1. Ba2HfSnO6 in Fm-3m: r²SCAN+rVV10 net magnetic moment μ 0.00 μ_B/atom
2. Dy1 O2 Tl1 in R-3m: HSE06 mean atomic volume 16.9 Å^3/atom
3. MnFeCo2 in P4/mmm: r2SCAN net magnetic moment μ 2.27 μ_B/atom
4. Al2 Ga1 Hg2 In1 S8 in P-4: HSE06+D3 E_form -0.80 eV per atom
5. cadmium orthosilicate (Cd2SiO4) in Pnma: r2SCAN mass per unit volume 5.75 g cm⁻³, ΔE vs. competing phases -10 meV/atom, atomisation energy per atom 4.67 eV per atom
6. Y2RuIr in Pmma, (011) surface: r2SCAN vacuum work function 2.72 eV
7. CdTiO3 in P63/mmc: HSEsol E_form -2.27 eV per atom [expt.: CdTiO3 (phase not stated): formation enthalpy -1231 kJ/mol (298 K)]
8. In1 Li1 S5 Zn3(103) in C2: r²SCAN+rVV10 surface energy 0.72 J m-2